Computed values

Compound	Case	Method	Remark	Result
Ga substituting for Si at the ZrSi$_{2}$(010)/Si(001) interface	1.69×10¹⁴ atoms/cm²	DFT-HSE06	a lone dopant may differ; an idealized interface; the same calculation in r2SCAN failed its lab check	Φ$_{Bn}$ 0.42 eV; SBH for holes 0.73 eV
VS$_{2}$/ML SnSe$_{2}$ contact	-	r2SCAN+rVV10 with HSE06 band edges	this method failed a lab check: a barrier's change between two contacts, against spectra	Schottky barrier height for electrons 0.453 eV; Schottky barrier height for holes 0.982 eV
Cu$_{3}$Au (111)/ML PdS$_{2}$ contact	-	r2SCAN+rVV10 with HSE06 band edges	this method failed a lab check: a barrier's change between two contacts, against spectra	Schottky barrier height for electrons 0.526 eV; Schottky barrier height for holes 1.711 eV
InGaP$_{2}$ (001) with a VAu$_{2}$ overlayer	-	DFT-r2SCAN	-	areal energy density of the interface 0.63 J m⁻²
I-42d CuGaSe2(110) on F-43m ZnS(110)	-	r2SCAN+rVV10	-	interfacial separation energy per unit area 1.17 J m⁻²; minimum atom–atom separation across the interface 2.23 angstrom; interface dipole barrier 0.09 eV
ZrGe$_{2}$ (010) grown on ZnSe (110)	-	r2SCAN+rVV10	-	closest atomic contact across the interface 2.69 angstrom; potential step due to the interface dipole -1.06 eV
CdS (0001) with a NbB$_{2}$ overlayer	-	DFT-r2SCAN	-	areal energy density of the interface -0.16 J m⁻²
Ta$_{3}$S$_{2}$ (010) grown on Si$_{2}$N$_{2}$O (100)	-	r2SCAN+rVV10	-	closest atomic contact across the interface 2.01 angstrom
Al_Ga at the Pt(311)/GaN(10-10) interface	2.02×10¹⁴ atoms/cm²	DFT-HSE06	an idealized interface; the same calculation in r2SCAN failed its lab check on Si and Ge	Φ$_{Bn}$ 1.96 eV; SBH for holes 1.23 eV
graded SiO$_{2}$/Si(001) interface containing interstitial iron	1.69×10¹⁴ atoms/cm²	DFT-r2SCAN	energies inside the insulator are largely the cost of charging the slab; an idealized interface; this method failed its lab check	ΔE (main interface site → interstitial site in Si interior) -0.08 eV; energy difference, interfacial interstitial minus principal interface site 0.00 eV; ΔE (substituting for O in bulk SiO$_{2}$, relative to the main interface site) 2.44 eV; interstitial site energy in the bulk-like region of SiO$_{2}$, referenced to the main interfacial site 2.87 eV
α-Ga$_{2}$O$_{3}$ (0001) with a ZrOs overlayer	-	DFT-r2SCAN	-	areal energy density of the interface -0.28 J m⁻²
amorphous Al$_{2}$O$_{3}$ with a crystalline V$_{3}$Ag metal gate, with 7 interfacial O atoms per nm²	-	DFT-r2SCAN	a learned potential made the glass	vacuum work function of the separated metal slab 4.037 eV; unrelaxed W$_{sep}$ 1.426 J m⁻²
Pd$_{7}$Se$_{2}$ (100) grown on PtCoO$_{2}$ (0001)	-	r2SCAN+rVV10	-	work of separation (WoS) 3.89 J m⁻²; closest atomic contact across the interface 2.36 angstrom; contact potential -0.10 eV
Sb$_{2}$Te (0001) grown on Hf$_{2}$N$_{2}$S (0001)	-	r2SCAN+rVV10	-	closest atomic contact across the interface 3.08 angstrom; potential step due to the interface dipole -0.44 eV
GaSb–amorphous Mg$_{0.8}$Ti$_{0.2}$O$_{0.87}$N$_{0.22}$ interface	-	r2SCAN with hybrid band edges	a learned potential made the glass; this method failed its lab check	conduction band offset ΔE$_{c}$ (positive if lower in the semiconductor) 1.686 eV; valence band offset ΔE$_{v}$ (positive if lower in the insulator) 2.619 eV
Pnma Zr3N4(100) on P21/m TiS3(101)	-	r2SCAN+rVV10	-	work of separation (WoS) 1.32 J m⁻²; closest atomic contact across the interface 1.93 angstrom; potential step due to the interface dipole -1.54 eV
MgCu$_{2}$ (111) grown on Cu (111)	-	r2SCAN+rVV10	-	work of separation (WoS) 3.36 J m⁻²; closest atomic contact across the interface 2.47 angstrom; contact potential -0.44 eV
β-Al0.25Ga1.75O3/β-Al1.25Ga0.75O3 on β-Ga2O3(010)	-	a dielectric-dependent hybrid + SOC	-	conduction band offset ΔE$_{c}$ (positive if lower in the first layer) 1.016 eV; calculated bandgap of the first layer 5.240 eV; calculated bandgap of the second layer 6.367 eV
Cr$_{2}$AlC (0001) grown on Ir$_{3}$Si$_{4}$ (100)	-	r2SCAN+rVV10	-	work of separation (WoS) 4.29 J m⁻²; closest atomic contact across the interface 2.21 angstrom; contact potential -0.17 eV
Li(110) on Hf-ended SrHfO3(010) (orthorhombic perovskite structure)	-	r2SCAN+rVV10 with HSE06 band edges	-	Schottky barrier height for electrons 0.89 eV
LaAlO$_{3}$ (10−10) covered by CuAu (101)	-	r2SCAN+rVV10 with HSE06 band edges	-	Schottky barrier height for electrons 2.33 eV
Si–amorphous Zr$_{0.9}$P$_{0.1}$O$_{2.05}$ interface	-	dielectric-dependent PBE0	a learned potential made the glass; this method failed its lab check	calculated insulator band gap 5.795 eV
GaN (10-10) with a Pd$_{2}$Ge overlayer	-	DFT-r2SCAN	-	areal energy density of the interface 1.86 J m⁻²
AlSb (001) with an Yb$_{3}$Si$_{5}$ overlayer	-	r2SCAN with HSE06 band edges	this method failed a lab check: a barrier's change between two contacts on one III–V crystal; this method failed a lab check: a barrier's change between two nitrides or other such compounds on Si or Ge	Schottky barrier height for electrons 0.66 eV; Schottky barrier height for holes 0.91 eV